Calculated properties

## CrGeTe3(0001)/trigonal La2O3(0001) junction
r2SCAN+rVV10 with HSE06 band edges results
remark: this method missed its lab check
conduction-band offset (film minus the substrate): -3.53 eV

## t-ZrO2(100)/Bi2Se3O10(100) junction
r2SCAN+rVV10 with HSE06 band edges results
remark: this method missed its lab check
conduction-band offset (film minus the substrate): 1.72 eV

## GdScO3(100)/Bi2S3(100) junction
r2SCAN+rVV10 with HSE06 band edges results
remark: 4f levels left out
conduction-band offset (film minus the substrate): 3.36 eV

## hexagonal MoTe2(0001)/SnS(100) junction
r2SCAN+rVV10 with HSE06 band edges results
remark: this method missed its lab check
conduction-band offset (film minus the substrate): -0.33 eV

## Bi2Te2S(0001)/t-HfO2(101) junction
r2SCAN+rVV10 with HSE06 band edges results
remark: this method missed its lab check
conduction-band offset (film minus the substrate): -3.31 eV

## P-4m2 InGaP2(001) [zincblende (100)] on I-42d MgGeP2(001)
r2SCAN+rVV10 results
remark: not checked against measurements
conduction-band offset (film minus the substrate): -0.02 eV

## MgSe(100)/PbS(100) junction
r2SCAN+rVV10 with HSE06 band edges results
remark: this method missed its lab check
conduction-band offset (film minus the substrate): 1.52 eV

## PbSe(100)/AlAs(110) junction
r2SCAN+rVV10 with HSE06 band edges results
remark: this method missed its lab check
conduction-band offset (film minus the substrate): -1.28 eV

## ZnSb(100)/Sr3Ti2O7(001) junction
r2SCAN+rVV10 with HSE06 band edges results
remark: this method missed its lab check
conduction-band offset (film minus the substrate): -0.71 eV

## CuBr(110)/Bi2O2Se(103) junction
r2SCAN+rVV10 with HSE06 band edges results
conduction-band offset (film minus the substrate): 1.89 eV

## zinc-blende BN(100)/orthorhombic CsPbBr3(010) junction
r2SCAN+rVV10 with HSE06 band edges results
remark: this method missed its lab check
conduction-band offset (film minus the substrate): 3.67 eV

## SrSnO3(010)/PbClF(001) junction
r2SCAN+rVV10 with HSE06 band edges results
remark: this method missed its lab check
conduction-band offset (film minus the substrate): -1.70 eV

## Cs2PtCl6(100)/trigonal GeO2(10-11) junction
r2SCAN+rVV10 with HSE06 band edges results
remark: this method missed its lab check
conduction-band offset (film minus the substrate): 0.86 eV

## PbS(100)/cubic GaN(110) junction
r2SCAN+rVV10 with HSE06 band edges results
remark: this method missed its lab check
conduction-band offset (film minus the substrate): -1.10 eV

## MgSe(100)/PbBr2(001) junction
r2SCAN+rVV10 with HSE06 band edges results
remark: this method missed its lab check
conduction-band offset (film minus the substrate): 0.64 eV

## MgO(100)/PbS(100) junction
r2SCAN+rVV10 with HSE06 band edges results
remark: this method missed its lab check
conduction-band offset (film minus the substrate): 4.56 eV

## PbSe(111)/WS2(0001) junction
r2SCAN+rVV10 with HSE06 band edges results
remark: this method missed its lab check
conduction-band offset (film minus the substrate): -0.30 eV

## TlCl(100)/BaSrTi2O6(110) [perovskite (100)] junction
r2SCAN+rVV10 with HSE06 band edges results
remark: this method missed its lab check
conduction-band offset (film minus the substrate): 0.02 eV

## SiGe(110)/ZnSnP2(110) junction
hybrid DFT (HSE06) results
remark: not checked against measurements
conduction-band offset (film minus the substrate): -0.15 eV

## ZrSiO4(110)/TlI(010) junction
r2SCAN+rVV10 with HSE06 band edges results
remark: this method missed its lab check
conduction-band offset (film minus the substrate): 0.86 eV

## R-3m CuCrO2(1-102) on P4/nmm PbBrF(001)
r2SCAN+rVV10 with HSE06 band edges results
conduction-band offset (film minus the substrate): 2.23 eV

## PbS(100)/cubic ZnS(110) junction
r2SCAN+rVV10 with HSE06 band edges results
remark: this method missed its lab check
conduction-band offset (film minus the substrate): -1.40 eV

## AlP(111)A/GaAs(111)B junction, coincidence cell 3
r2SCAN+rVV10 results
remark: not checked against measurements
conduction-band offset (film minus the substrate): -0.18 eV

## Pb2ZrTiO6(110) [perovskite (100)]/Te(10-10) junction
r2SCAN+rVV10 with HSE06 band edges results
remark: this method missed its lab check
conduction-band offset (film minus the substrate): 1.43 eV

## TlInSe2(110)/ZrSiO4(100) junction
r2SCAN+rVV10 with HSE06 band edges results
remark: this method missed its lab check
conduction-band offset (film minus the substrate): -1.11 eV

## AlP(110)/BiAlO3(11-20) junction
r2SCAN+rVV10 with HSE06 band edges results
remark: this method missed its lab check
conduction-band offset (film minus the substrate): 0.59 eV

## hexagonal BN(0001)/BiOBr(001) junction
r2SCAN+rVV10 with HSE06 band edges results
conduction-band offset (film minus the substrate): 4.24 eV

## I-42d ZnSnAs2(110) on R-3 Ba2BiSbO6(11-20)
r2SCAN+rVV10 with HSE06 band edges results
remark: this method missed its lab check
conduction-band offset (film minus the substrate): -0.63 eV

## I23 Bi12GeO20(110) on Ia-3 Dy2O3(110)
r2SCAN+rVV10 with HSE06 band edges results
remark: 4f levels left out; this method missed its lab check
conduction-band offset (film minus the substrate): -1.85 eV

## Mg3P2(110)/Bi2O2Se(103) junction
r2SCAN+rVV10 with HSE06 band edges results
conduction-band offset (film minus the substrate): 1.30 eV

## ZnSnAs2(100)/GaSb(100) junction, coincidence cell 2
hybrid DFT (HSE06) results
remark: not checked against measurements
conduction-band offset (film minus the substrate): -0.40 eV

## RbN3(112)/Bi2O2Se(103) junction
r2SCAN+rVV10 with HSE06 band edges results
remark: this method missed its lab check
conduction-band offset (film minus the substrate): 3.75 eV